First-principles data

Compound  Case  Theory  Remark  Result
bare tungsten(110)  reaction Mo(NtBu)2(NMe2)2 → Mo(NtBu)2(NMe2)* + NMe2* (Mo(NtBu)2(NMe2)2 = bis(tert-butylimido)bis(dimethylamido)molybdenum) at a full inhibitor layer of trimethoxy(propyl)silane (bound by Si(nPr)(OMe)3 → SiC5H13O2* + CH2O* + ½ H2; 2.0 per nm²), 1.48 nm² periodic slab, gas held at 10 Pa  transition-state theory on r2SCAN+rVV10  not checked against measurements; a product has no bond to the surface, and might desorb; the inhibitors move aside, over an unknown barrier; with estimated vibrations  log10 of the reverse rate constant in s⁻¹ at 250 °C -4.4
bare Mo(110)  reaction Mo(NMe2)4 → Mo(NMe2)3* + NMe2* (Mo(NMe2)4 = tetrakis(dimethylamido)molybdenum), 1.12 nm² cell, gas at 10 Pa  transition-state theory on r2SCAN+rVV10  this method missed its lab check on sticking probabilities; a higher saddle may lie on the way; other bonds change too  log10 of the reverse rate constant in s⁻¹ at 250 °C 3.2; log10 of the reaction probability per impingement at T = 250 °C 0.0
bare Cu(111)  reaction HfCp(NMe2)3 → C11H22HfN3* + H* (by C-H scission; HfCp(NMe2)3 = (cyclopentadienyl)tris(dimethylamido)hafnium) at a full inhibitor layer of CF3COOH (bound by CF3COOH → C2O2F3* + ½ H2; 6.1 per nm²), 1.48 nm² cell, gas at 10 Pa  transition-state theory on r2SCAN+rVV10  not checked against measurements; a higher saddle may lie on the way; a surface atom is drawn up, over an unknown barrier; an unconfirmed saddle; the inhibitors move aside, over an unknown barrier; with estimated vibrations  log10 of the reverse rate constant in s⁻¹ at 250 °C 6.7; log10 of the reaction probability per impingement at T = 250 °C -24.3
bare TiN(100)  reaction [C4H10O3P]* + Mo(cht)(CO)3 → [C4H10O3P]Mo(cht)(CO)2* + CO (Mo(cht)(CO)3 = tricarbonyl(cycloheptatriene)molybdenum) at a full inhibitor layer of butylphosphonic acid (bound by BuPO3H2 → PC4H10O3* + ½ H2; 5.6 per nm²), less one molecule per cell,, 1.78 nm² cell, gas at 10 Pa  transition-state theory on rev-vdW-DF2//r2SCAN+rVV10  not checked against measurements; a higher saddle may lie on the way; a spectator ligand has slipped on or left its metal; with estimated vibrations  log10 of the reverse rate constant in s⁻¹ at 250 °C 8.9; log10 of the reaction probability per impingement at T = 250 °C -39.7